Simulation summary

Crystal & Case & Theory & Remark & log10 of an upper bound on the high-pressure rate constant in s⁻¹ at 200 °C & log10 of an upper bound on the high-pressure rate constant in s⁻¹ at 300 °C & log10 of an upper bound on the high-pressure rate constant in s⁻¹ at 400 °C \\
\hline
gas-phase reaction W(vinyl)F5 → WF5 + vinyl & - & a collision-limit estimate on PBE0-D3(BJ) & not checked against measurements & -5.7 & -1.3 & 1.8 \\
gas-phase reaction MoCp(allyl)(CO)2 → MoCp(allyl)(CO) + CO & - & a collision-limit estimate on CCSD(T)//PBE0-D3(BJ) & not checked against measurements; a ground state's spin is unsure & -3.4 & 0.4 & 3.1 \\
the gas-phase reaction Ca(acac)2 → Ca(acac) + acac & acac: acetylacetonato & a collision-limit estimate on CCSD(T)//PBE0-D3(BJ) & not checked against measurements & -36.4 & -26.4 & -19.4 \\
gas-phase reaction AlMeCl2(PH3) → AlMeCl2 + PH3 & - & a collision-limit estimate on ωB97M-V//PBE0-D3(BJ) & not checked against measurements & 10.8 & 11.9 & 12.6 \\
gas-phase reaction YBr → Y + Br & - & a collision-limit estimate on ωB97M(2)//PBE0-D3(BJ) & not checked against measurements & -34.2 & -25.6 & -19.6 \\
gas-phase reaction TaF4(NHtBu) → TaF4 + NHtBu & - & a collision-limit estimate on ωB97M(2)//PBE0-D3(BJ) & not checked against measurements & -23.6 & -15.9 & -10.6 \\
gas-phase reaction InMe2(NHEt) → InMe2 + NHEt & - & a collision-limit estimate on ωB97M-V//PBE0-D3(BJ) & not checked against measurements & -13.0 & -7.3 & -3.4 \\
gas-phase reaction Mo(NtBu)2H2 → Mo(NtBu)2H + H & - & a collision-limit estimate on CCSD(T)//PBE0-D3(BJ) & not checked against measurements & -16.6 & -10.7 & -6.6 \\